Computed values

V4Fe5Al (1 0 1) surface (space group P4/mmm, no. 123), 11.1 Å thick film | DFT (PBEsol) (remark: doubtful) | work function 4.31 eV
CsY2TlSe4 (space group P-6m2), (11-20) surface, 8.3 Å film | hybrid DFT (HSE06) | computed smallest direct gap 2.853 eV
Li2TaO3 (space group C2/m, no. 12) | LAK | hole mass (harmonic mean over directions) 1.737 m_e
Ti2FeIr (space group Fm-3m), neutral Ti-on-Fe antisite, 32-atom cell, from the pure elements | BEEF-vdW (remark: doubtful: it includes the strain energy of another functional's geometry) | formation energy 0.59 eV
CaY2Te3 (space group P-3m1) | DFT (PBEsol) | bulk modulus 56 GPa
RbLaTl2Br6 (space group R3, no. 146), point defect Se_{Br} (2-fold site), x_Se = 8.33% | SCAN+rVV10 | net spin moment of the cell 1.001 μB | largest spin moment on one atom 0.363 μB
Co3Al (1 1 0) surface (space group Fm-3m, no. 225), 5.9 Å thick film | HISS (remark: doubtful: it includes the strain energy of another functional's geometry) | surface energy 1.71 J/m2
Ti2Sn3SSe9 (space group Cm, no. 8), 2D sheet, 2 ML | rVV10 | work function 5.91 eV
NiAuIn2 (space group P-3m1, no. 164) | PET-OMat-S (machine-learned potential) | shear modulus (Hill average) 24.83 GPa | Young's modulus (Hill average) 67.23 GPa | elastic constant C11 97.91 GPa | elastic constant C12 65.26 GPa | elastic constant C13 53.89 GPa | elastic constant C33 155.2 GPa
AgAu5Cu (space group Imm2) | PET-OMat-S (machine-learned potential) (remark: doubtful: the cell and its end members may not have kept one structure) | energy of mixing from Ag6Cu and Au6Cu in the Immm structure -24.23 meV/atom
Au3Ag2In3 (space group C2/m), Pb substituting for In (next to 4 Ag and 6 Au), 1 in 9 | DFT (r2SCAN) | substitution energy 0.50 eV
PdPt3O2Cl4 (space group C2/m) | DFT (PBEsol) | volume 20.2 Å³/atom
BaTiP2S8 (space group P-3, no. 147) | hybrid DFT (HSE06) | computed widest gap near the Fermi level 1.585 eV | computed gap between filled and empty levels 1.585 eV
PbClI (space group P4/nmm), (100) surface, 7.1 Å film | mBEEF (remark: doubtful: it includes the strain energy of another functional's geometry) | surface energy 0.04 J/m2
RuCo4Ni (space group Amm2), (010) surface, 5.0 Å film | hybrid DFT (HSE06) (remark: doubtful: it includes the strain energy of another functional's geometry) | surface energy 1.79 J/m2
Fr2HgF2Cl2 (space group I4/mmm, no. 139) | hybrid DFT (HSE06) | computed band gap 3.72 eV
FrMnBr3 (space group P6_3/mmc, no. 194), point defect S_{Br}, substitution level 1/18 | DD-r²SCANH (remark: not the ground state) | computed widest gap near the Fermi level 2.786 eV | net spin moment of the cell 29 μB | largest spin moment on one atom 4.601 μB
BaNi4Au8 (space group I4/mmm, no. 139), point defect B_{i}[0], 26-atom simulation cell, with respect to the elemental phases | hybrid DFT (HSE06) (remark: doubtful: it includes the strain energy of another functional's geometry) | formation energy 0.80 eV
BaYIn2 (1 1 0) surface (space group P4/mmm, no. 123), 13.8 Å thick film | PET-OMat-S (machine-learned potential) | surface energy 0.49 J/m2
SrAuP (11-20) surface (space group P-6m2, no. 187), 6.4 Å thick film | r²SCAN+SOC | electron affinity 3.69 eV
Au3Ag (11-20) surface (space group P-6m2, no. 187), 8.6 Å thick film | DFT (r2SCAN) | density of states within about 0.2 eV of the Fermi level 0.308 states/eV per atom
In4GaP4Sb (0 1 0) surface (space group Imm2, no. 44), 8.4 Å thick film | HISS+SOC | computed smallest direct gap 1.390 eV
TaWN (space group P3m1, no. 156), point defect V_{N}[0], 27-site supercell | DFT (r2SCAN) | mean outward shift of the defect site's first shell of neighbours -0.085 Å | largest shift of a host atom 0.117 Å
ZrPt2Se4Te2 (space group P3m1, no. 156), point defect Se_{Te}[0] (next to 3 Pt), 36-atom simulation cell, with respect to the elemental phases | r²SCAN+D3(BJ) | formation energy -0.09 eV